DFT results

crystal, space group, system, method, result
BaRh3Sn2, #191, -, DFT-PBEsol, heat of formation -0.6 eV atom⁻¹
YTaSbO, #129, -, DFT-PBEsol, ρ_calc 8.883 g/cc; mean nearest-neighbour distance 2.533 Å; lattice parameter along the a axis 3.962 Å; unit-cell edge length c 9.709 Å; mean distance d_avg of the 4 nearest atoms from the Y site 2.247 Å
B2NP, #156, at 8 GPa, revM11, calculated band-gap energy 5.3 eV
Ir5Pt, Cmmm, -, DFT-r2SCAN, d_max from Ir to its first coordination shell 2.766 Å